Simulation summary

According to PET-MAD-S 1.6 (machine-learned potential), a nanosheet of ordered HfSTe0.5Se0.5 (remark: doubtful: the cell and its end members may not have kept one structure) has a ΔE_mix vs. isostructural 2D HfSSe and 2D HfSTe of -1.091 meV per atom.